Computed values

With DFT (r2SCAN), we obtain for W at the Σ = 9 (114)[11̄0] symmetric tilt grain boundary in fcc Rh (0.82 solute atoms per nm²) (remark: this method missed its lab check) an energy change on moving the solute from its most stable bulk Rh site to the most stable segregation site (negative if bound) of -0.18 eV.